* HfNi2Si2 (I4/mmm), -1.2% biaxial strain in the (001) plane: PET-OMAD-S (machine-learned potential) energy relative to the unstrained cell 2.342 meV/atom, mean in-plane stress, positive in tension -2.147 GPa
* LiBGeO4 (I-4), -1.2% biaxial strain in the (001) plane: DFT (PBEsol) energy relative to the unstrained cell 1.173 meV/atom, mean in-plane stress, positive in tension -1.567 GPa
* CsLaNb2O7 (P4/mmm), +0.75% uniaxial strain along [001]: DFT (PBEsol) energy relative to the unstrained cell 0.137 meV/atom, uniaxial stress, positive in tension 0.547 GPa
* Sc5Al2N7 (R-3m), +4.5% [11-20] uniaxial strain, lateral dimensions fixed: DFT (PBE) energy relative to the unstrained cell 25.13 meV/atom, uniaxial stress, positive in tension 16.38 GPa
* PbGe2SnTe5 (P3m1), ε_biax = +3% in the (0001) plane, all other strains zero: rev-vdW-DF2 (remark: doubtful) energy relative to the unstrained cell 13.59 meV/atom
* ordered HfS1.2Se0.8 (P3m1), -2% (0001) biaxial strain: SevenNet-0+D3(BJ) (machine-learned potential) energy relative to the unstrained cell 8.159 meV/atom, mean in-plane stress, positive in tension -2.996 GPa
* InGaAl2Sb4 (P-4m2), +1% uniaxial strain along [110]: DFT (PBE) energy relative to the unstrained cell 0.475 meV/atom, uniaxial stress, positive in tension 0.498 GPa
* cubic SrNbO3, -1.5% [110] uniaxial strain, lateral dimensions fixed: DFT (PBE) energy relative to the unstrained cell 2.699 meV/atom, uniaxial stress, positive in tension -4.178 GPa
* cobalt(II) tantalate (C2/m), -0.8% (001) biaxial strain: CHGNet 0.3.0 (machine-learned potential) energy relative to the unstrained cell 1.003 meV/atom, mean in-plane stress, positive in tension -1.638 GPa
* cubic indium monophosphide (F-43m), -2.25% [110] uniaxial strain, lateral dimensions fixed: GFN1-xTB (tight binding) energy relative to the unstrained cell 4.609 meV/atom, uniaxial stress, positive in tension -2.508 GPa
* Pb2CuWO6 (I4/m), +3% [001] uniaxial strain, lateral dimensions fixed: PET-OMat-S (machine-learned potential) energy relative to the unstrained cell 4.436 meV/atom, uniaxial stress, positive in tension 3.402 GPa
* ordered RuGe0.5Si0.5 (P21), +4.5% [100] uniaxial strain, lateral dimensions fixed: MACE-MPA-0 (machine-learned potential) energy relative to the unstrained cell 18.54 meV/atom, uniaxial stress, positive in tension 8.884 GPa
* AlWMo2 (P2/m), +0.8% biaxial strain in the (100) plane: PET-OMat-S (machine-learned potential) energy relative to the unstrained cell 2.455 meV/atom, mean in-plane stress, positive in tension 3.070 GPa
* In2AlAsSb2 (F222), -1.5% (001) biaxial strain: TPSS (remark: doubtful) energy relative to the unstrained cell 4.100 meV/atom
* ordered In0.5Ga0.5Sb (P3m1), -1% (0001) biaxial strain: DFT (PBE) energy relative to the unstrained cell 1.900 meV/atom, mean in-plane stress, positive in tension -0.926 GPa
* zinc blende gallium bismide (F-43m), +1% [110] uniaxial strain, lateral dimensions fixed: PET-OMAD-S (machine-learned potential) energy relative to the unstrained cell 0.586 meV/atom, uniaxial stress, positive in tension 0.589 GPa